Calculated properties

| crystal | case | theory | remark | result |
|---|---|---|---|---|
| transition state for gas-phase abstraction from InCl3 by atomic hydrogen to give InCl2 and HCl | doublet pathway | ωB97X-D3(BJ) | - | unsigned imaginary frequency ν_i 699 1/cm; In–H bond length (additional bond between the reactants) 1.88 Å; Mayer bond order for the additional inter-reactant In-H bond 0.51; Hirshfeld partial charge summed over the first reactant's atoms -0.02 e; net spin population on the first reactant fragment 0.81 |
| half-monolayer (2×1) phase of O in triply coordinated sites on Mo(110) | surface Mo atom (bonded to H, O and 10 Mo, and to C of the adsorbate; 1.0 Å below the adsorbate-free surface's top heavy atom) beside intact adsorbed AlEt3, surface coverage 0.89 nm⁻² | r2SCAN+rVV10 | at best metastable, as a reacted form is lower | length of the Mo–H bond 2.01 Å; length of the Mo–O bond 2.14 Å; minimum bond distance r_min(Mo–Mo) 2.61 Å; upper end of the Mo–Mo bond-length range 3.24 Å; d(Mo–C_ads) 2.57 Å |
| the gas-phase reaction Fe(iPr-amd)2 + NH3 → Fe(NH2)(iPr-amd) + HiPr-amd | iPr-amd: N,N'-diisopropylacetamidinato | ωB97M(2)//PBE0-D3(BJ) | not checked against measurements; the saddle lies below the separated products; the reactants first form a complex; the barrier from the reactants' complex may be much higher | ΔH‡ (298 K), one step, relative to separated reactants -8.0 kJ/mol |
| α-cristobalite SiO2 (101) with silanol number α_OH = 4.9 nm⁻² (single silanols) | C atom (bonded to 3 H and C; 2.3 Å above the adsorbate-free surface's top heavy atom) of intact adsorbed InEt3, surface coverage 0.61 nm⁻² | r2SCAN ΔSCF on r2SCAN+rVV10 geometries | not checked against measurements | core-level C 1s binding-energy shift (relative to C bonded to 3 H and C in gaseous InEt3) -0.28 eV; initial-state part of the C 1s shift (relative to C bonded to 3 H and C in gaseous InEt3) 0.37 eV; final-state (screening) part of the C 1s shift (relative to C bonded to 3 H and C in gaseous InEt3) -0.65 eV |
| 4H-SiC | fluorine–phosphorus defect pair (FC–PC), 4H polytype, charge +2, on the C site with 4 Si at 1.89 Å, atom: P with 4 Si at 2.16 to 2.22 Å, part of the defect | PBEsol ΔSCF on r2SCAN geometries | such values missed their lab check, which had only other elements | P 2p BE shift referenced to the phosphorus-on-silicon defect with charge +1 -2.38 eV |
| 5-layer stack of WSe2 in AbA BcB CbC AcA CbC stacking | stacking listed bottom to top, anions in uppercase | r2SCAN+rVV10 | not checked against measurements | CBM energy at 0.53 of the distance from Γ to K, referenced to the top-surface vacuum level -3.839 eV; layer 1 contribution to the CBM (layers counted from the bottom) 9 %; layer 2 contribution to the CBM (layers counted from the bottom) 23 %; layer 3 contribution to the CBM (layers counted from the bottom) 31 %; layer 4 contribution to the CBM (layers counted from the bottom) 28 %; layer 5 contribution to the CBM (layers counted from the bottom) 8 % |
| fcc Rh Σ3(112)[1-10] symmetric tilt GB with F solute | sitting substitutionally on Rh positions, solute excess counted as 1.41 solute atoms per nm² | PBEsol + Landauer transport | the same calculation in r2SCAN missed its lab check on pure metals' clean boundaries; may not be converged | segregation-induced change in GB specific resistance 0.057 fΩ m²; resistance-area product 0.443 fΩ m²; electron reflection coefficient R (mean) 50.4 %; area-normalized Landauer conductance 1.139 ×10¹⁵ S/m² |
| a-InGaZnO4 (cooling rate 3 K/ps) | Ga atom (neighbours O at 1.82, 1.82, 1.84 and 1.87 Å; nearest metal Zn at 2.99 Å), defect-free, melt-quenched sample 5 | r2SCAN ΔSCF | not checked against measurements; a learned potential made the glass | gallium 2p core-level binding energy minus its mean value in the film without defects -0.54 eV |
| amorphous In-Ga-Zn-O (In:Ga:Zn = 1:1:4) | Zn atom (neighbours O at 1.90, 1.96 and 1.96 Å; H at 1.71 Å; nearest metal Zn at 2.69 Å; 1.71 Å from the defect) at interstitial H (charge 0; as H on metal; nearest metals Zn at 1.7 Å, In at 2.0 Å, Zn at 2.7 Å, In at 2.8 Å and Zn at 3.2 Å) | HSE06 on r2SCAN geometries | a learned potential made the glass; the structure isn't a minimum in HSE06; this form is never the stable one in HSE06 | N_s↑ − N_s↓ in the atom's PAW sphere -0.015 electrons; p-projected spin density integrated over the atomic PAW sphere 0.004 electrons; d-projected spin population within the atomic PAW sphere 0.066 electrons |
| diamond cubic Si | substitutional vanadium impurity, charge 0, spin 1/2, about D2d symmetry, nucleus: Si with 4 Si at 2.35 to 2.36 Å, 3.88 Å from the atom with the most spin, mean of 8 alike | HSE06 hybrid DFT | the ground state is unsure; sensitive to the k-mesh; the isotropic part lacks core polarization | ²⁹Si isotropic hf coupling (A_xx + A_yy + A_zz)/3 -12.4 MHz; silicon-29 dipolar hyperfine coupling constant (A∥ − A_iso)/2 0.23 MHz |
| gaseous ZrCl4(OMe2) | name: tetrachloro(dimethyl ether)zirconium | ωB97M-V//ωB97X-D3(BJ) | not checked against measurements | ionization energy without geometry relaxation 10.97 eV; adiabatic IE 9.81 eV; electron affinity at the fixed neutral geometry 0.90 eV; AEA 1.39 eV; VDE of the anion 1.72 eV |
| atomic H adsorbed on Al-terminated RuAl(100) precovered with 1.9 tmm per nm² | 1.07 nm² cell, tmm: trimethylenemethane | RPBE//rev-vdW-DF2 | the same calculation in rev-vdW-DF2 missed its lab check on clean surfaces | energy of formation from H2(g) -0.12 eV; E_ads − E_ads(clean surface), positive if weaker 0.04 eV |